When MgScCu [P-62m] is calculated with PBEsol, the energy of formation is -0.1 eV/atom.

When Mg2Cd3Se5 [I-4m2, No. 119] (+1% biaxial strain parallel to (001), zero out-of-plane strain) is calculated with PBEsol, the lowest optical phonon at the zone centre (negative if imaginary) is 35.72 cm⁻¹.